{"compound": "α-cristobalite SiO₂(101) surface with 4.9 single silanol groups per nm²", "system": "C atom (in C10H10LaO3; bonded to H and 2 C; C-C 1.38 to 1.49 Å) of the adsorbed product of the step O-La(C5H5)2* + O3 → O-La(C5H5)(C5H5O3)* (earlier: LaCp3 binds at O-H and loses Cp as CpH), coverage 0.61 per nm²", "method": "r2SCAN on r2SCAN+rVV10 geometries", "remark": "the product may have lower forms", "initial-state Bader charge of C (no core hole) [e]": -0.23}
{"compound": "an adlayer of atomic F on Ir(100)", "system": "1.19 nm² cell", "method": "RPBE//rev-vdW-DF2", "remark": "a forced packing, past saturation", "mean formation energy per adsorbate at 23.5 per nm², against F₂(g) [eV]": -0.82}
{"compound": "monoclinic HfO₂", "system": "O vacancy defect complexed with Sr at the Hf position, on the O site with 3 Hf neighbours at a mean 2.08 Å, net spin 1 μB at charge -1 and 0 μB at charge -2", "method": "DD-r2SCAN", "remark": "the host also self-traps holes; such values missed their lab check", "vertical emission energy for radiative hole capture at charge state -2 [eV]": 4.44, "vertical photoionization energy for hole emission from charge state -1 [eV]": 6.44}
{"compound": "clean Ta(110)", "system": "ordered monolayer of the phosphonic acid C11H25O4P (R-PO(OH)2 → RPO3H* + ½ H2, R = 11-hydroxyundecyl)", "method": "BEEF-vdW on rev-vdW-DF2 geometries", "remark": "not checked against measurements; a small difference, which magnifies errors", "energy change per molecule added on taking the packing density from 3.72 to 4.35 per nm² (negative if energy is released) [eV]": -5.2, "energy change per molecule added on taking the packing density from 4.35 to 5.21 per nm² (negative if energy is released) [eV]": -0.6}
{"compound": "monoclinic O₂Zr", "system": "Se at the O position, charge -1, spin 1/2, on the O site with 3 Zr at a mean 2.09 Å, about C1 symmetry, nucleus: O with 4 Zr at 2.14 to 2.22 Å, 2.16 Å from the atom with the most spin", "method": "r2SCAN on HSE06 geometries", "e²qQ/h for ¹⁷O [MHz]": -0.91, "Voronoi spin population of the atom [electrons]": 0.033}
{"compound": "wurtzite GaN", "space_group": "P6₃mc, #186", "system": "P at the N position complexed with Mg at the Ga position, charge 0, spin 1/2, about C3v symmetry, nucleus: P with 3 Ga at 2.23 Å and 1 Mg at 2.49 Å, part of the defect and with the most spin", "method": "HSE", "remark": "the isotropic part lacks core polarization", "A_iso(³¹P) [MHz]": 156, "dipolar ³¹P hyperfine coupling T (A∥ = A_iso + 2T) [MHz]": 216}
{"compound": "In interstitial in a-LaAlO₃", "system": "charge +3, mean over cells' lowest sites", "method": "r²SCAN", "remark": "a learned potential made the glass", "QTAIM charge of In [e]": 1.90, "total magnetic moment [Bohr magnetons]": 0.0}
{"compound": "non-crystalline Ga-Zn oxide of metal composition Ga:Zn = 1:1", "system": "Ga atom (bonded to 5 O; 2.94 Å from the defect) at interstitial H (charge -1; as a hydroxyl; nearest metals Zn at 2.3 Å, Zn at 2.4 Å, Ga at 2.6 Å, Zn at 2.9 Å and Ga at 2.9 Å)", "method": "LAK on r2SCAN geometries", "remark": "such values missed their lab check; a learned potential made the glass; metals trap two of the electrons; includes a lasting rearrangement of the glass", "⁷¹Ga quadrupole coupling constant (C_Q) [MHz]": 14.7}
{"compound": "bixbyite O₃Y₂", "system": "Hf at the Y position complexed with Ge at the Y position, charge -1, spin 1/2, on the Y site with 6 O at a mean 2.28 Å and the Y site with 6 O at a mean 2.28 Å, about C1 symmetry, nucleus: O with 1 Ge at 1.95 Å and 3 Y at 2.26 to 2.37 Å, 1.95 Å from the atom with the most spin", "method": "PBEsol on HSE06 geometries", "isotropic ¹⁷O HFCC [MHz]": -1.98, "A_dip(¹⁷O) (A∥ = A_iso + 2A_dip) [MHz]": -6.55, "e²qQ/h for ¹⁷O [MHz]": -2.65, "Voronoi spin population of the atom [electrons]": 0.052}
{"compound": "pre-reaction complex of the gas-phase ligand exchange Pt(CH₃)₂F₄ + Al(CH₃)₃ → Pt(CH₃)₃F₃ + Al(CH₃)₂F", "system": "singlet", "method": "ωB97M-V//ωB97X-D3(BJ)", "remark": "not checked against measurements", "ΔH(298 K) relative to separated reactants [kJ/mol]": -80.0}
{"compound": "interstitial H near the interface of HfO2 on GaN(0001)", "system": "0.1 Å into the GaN from interface 2, the N face, (000-1), of GaN against HfO2, bonded to 1 N at charge +1, bonded to 3 Hf at charge -1, Fermi level at the VBM of GaN, against H2 molecules", "method": "HSE", "remark": "one site in one model; the H stays a proton, with its electrons on the stack's own atoms; not checked against measurements", "formation energy (q = 0) [eV]": 1.15}
{"compound": "monoclinic Ga₂O₃", "system": "Sn at the Ga position complexed with Be at the Ga position, charge 0, at a 4-fold site of Ga and a 6-fold site of Ga, Cs symmetry, atom: the defect's Be, with 4 O as neighbours", "method": "r²SCAN", "Einstein frequency along the stiffest axis (all other atoms fixed) [cm⁻¹]": 716, "second-highest vibrational wavenumber from the single-atom partial Hessian (all other atoms frozen) [cm⁻¹]": 634, "ν̃_E (softest axis, all other atoms fixed) [cm⁻¹]": 427}
{"compound": "interstitial oxygen near the interface between GeO₂ and Ge(001)", "system": "1.2 Å into the Ge from interface 1, bonded to 2 Ge at charge 0, bonded to 2 Ge at charge -2, Fermi level at the VBM of Ge, against O2 molecules", "method": "HISS", "remark": "one site in one model; not converged with the cell's size; not checked against measurements", "formation energy (q = 0) [eV]": -2.28}
{"compound": "otherwise H-covered AlN(0001)", "system": "reaction OH* + H* → O* + H2(g) (elimination from an adsorbed fragment; the group's H leaves with the other site's H, and its O atom bonds to that site) at two neighbouring top atoms (Al-OH and Al-H), H on three top atoms in four, 1.00 nm² cell", "method": "transition-state theory on ωB97M-V//r2SCAN+rVV10", "remark": "not checked against measurements; the surface rearranged as it relaxed", "base-10 logarithm of the rate constant (s⁻¹) at 1100 °C, with the start of the path as the reference state": 9.7, "base-10 logarithm of the rate constant (s⁻¹) at 1350 °C, with the start of the path as the reference state": 10.2, "base-10 logarithm of the rate constant (s⁻¹) at 1600 °C, with the start of the path as the reference state": 10.6}
{"compound": "zinc-blende CdTe", "system": "Ta at the Cd position, net spin 1 μB at charge +2 and 2 μB at charge +1", "method": "HSE", "ΔQ (+2/+1) [amu^½ Å]": 3.02, "max. atomic displacement, +2/+1 [Å]": 0.08}
{"compound": "GaInO₄Zn", "space_group": "R3m, #160", "system": "Pt at the Ga position, ordered model, neutral, 1 unpaired electron, 1e20 defects/cm³", "method": "HSE06 (partly with r2SCAN force constants) + T-matrix and Boltzmann transport", "remark": "the same calculation in r2SCAN missed its lab check; leaves out scattering by the defect's spin or reorientation; the real, disordered material conducts heat much less well", "⟨τ_ph-def⁻¹⟩ at 0.5 THz (IFC perturbation only) [ns⁻¹]": 0.036, "⟨τ_ph-def⁻¹⟩ at 1 THz (IFC perturbation only) [ns⁻¹]": 0.62, "⟨τ_ph-def⁻¹⟩ at 1.5 THz (IFC perturbation only) [ns⁻¹]": 4.0, "⟨τ_ph-def⁻¹⟩ at 2 THz (IFC perturbation only) [ns⁻¹]": 24, "⟨τ_ph-def⁻¹⟩ at 3 THz (IFC perturbation only) [ns⁻¹]": 47, "⟨τ_ph-def⁻¹⟩ at 4 THz (IFC perturbation only) [ns⁻¹]": 39}
{"compound": "the reaction CO2* → CO* + O* on Si/Ti-terminated Ti5Si3(0001)", "method": "optB88-vdW//rev-vdW-DF2", "remark": "the same calculation in rev-vdW-DF2 missed its lab check; the program warned about an electronic state; the saddle is mainly another motion than the bond's breaking", "barrier height from the adsorbed reactant to the transition state [eV]": 0.49, "E_TS − E(gas-phase reactant) [eV]": -1.76}
{"compound": "amorphous In-Ga-Zn-O (In:Ga:Zn = 2:1:3)", "system": "Zn atom (bonded to 4 O; 3.84 Å from the defect) at an O vacancy holding one H (charge -1; as H on metal; the missing O was bonded to 3 In and 1 Zn; nearest metals In at 2.0 Å, Zn at 2.4 Å, In at 2.4 Å, In at 2.5 Å and Zn at 2.9 Å)", "method": "r²SCAN", "remark": "such values missed their lab check; a learned potential made the glass; metals trap two of the electrons, and in HSE06 such forms are almost never as stable as charge +1; includes a lasting rearrangement of the glass", "C_Q(⁶⁷Zn) [MHz]": 45.4, "quadrupolar asymmetry parameter η_Q": 0.21}
{"compound": "2H-Se₂W", "system": "Re at the W position, net spin 1 μB at charge 0 and 0 μB at charge -1", "method": "HSE", "remark": "such barriers missed their lab check, and real ones can be far lower", "classical barrier for electron capture at charge state 0 (configuration-coordinate diagram) [eV]": 0.03, "E_b (Marcus), electron capture, q = 0 [eV]": 0.03, "activation barrier for capture of a hole at charge -1, Marcus model [eV]": 1.81}
{"compound": "4H-CSi", "space_group": "P6₃mc, #186", "system": "Ca at the Si position, 4H polytype, charge 0, spin 1, on the quasi-cubic site of Si, about Cs symmetry, nucleus: C with 4 Si at 1.87 to 1.90 Å, 2.78 Å from the atom with the most spin, mean of 2 alike", "method": "r2SCAN on HSE06 geometries", "Voronoi spin population of the atom [electrons]": 0.052}
{"compound": "non-crystalline In-Zn oxide of metal composition In:Zn = 2:1", "system": "O atom (bonded to 3 In and 1 Zn; 2.59 Å from the defect) at interstitial H (charge +1; as a hydroxyl; nearest metals Zn at 2.4 Å, In at 2.8 Å, In at 2.8 Å, In at 2.9 Å and In at 3.2 Å)", "method": "HSE06 on r2SCAN geometries", "remark": "such values missed their lab check; a learned potential made the glass", "¹⁷O C_Q [MHz]": 3.85}
{"compound": "elementary step HCOOH* → COOH* + H* on Mo(110) precovered with 2.3 cyclopentadienyl groups per nm²", "system": "1.75 nm² cell", "method": "rev-vdW-DF2", "remark": "the barrier may be too high, as the path starts above the reactants' lowest state", "zero-point energy correction to the forward activation energy [eV]": -0.14}
{"compound": "ZB InP", "system": "S at the P position complexed with a P-on-In antisite, charge +1", "method": "r²SCAN", "remark": "such values missed their lab check, which had only other elements; one k-point can split like atoms by about 0.3 eV", "initial-state P 2p core-level shift ΔE_B with respect to the perfect crystal for the atom at 1.6 Å from the defect centre [eV]": 1.60, "initial-state contribution to the P 2p XPS binding-energy shift from the pristine crystal, averaged over 3 atoms 3.2 Å from the defect centre [eV]": 0.88, "initial-state contribution to the In 3d XPS binding-energy shift from the pristine crystal, averaged over 3 atoms 3.3 Å from the defect centre [eV]": 0.32, "initial-state contribution to the In 3d XPS binding-energy shift from the pristine crystal, averaged over 6 atoms 4.3 Å from the defect centre [eV]": 0.44, "initial-state contribution to the P 2p XPS binding-energy shift from the pristine crystal, averaged over 3 atoms 5.3 Å from the defect centre [eV]": 0.13}
{"compound": "rhombohedral AlLaO₃", "system": "Bi at the Al position, charge +2, atom: O with 1 Al at 1.89 Å, 1 Bi at 2.03 Å and 4 La at 2.51 to 3.11 Å, 2.0 Å from the defect", "method": "r2SCAN ΔSCF", "remark": "such values missed their lab check", "E_B(O 1s) − E_B(O 1s, perfect crystal) [eV]": 1.00, "initial-state contribution to the O 1s core-level shift relative to the perfect crystal [eV]": 1.34, "screening contribution to the O 1s binding-energy shift with respect to the pristine crystal [eV]": -0.34}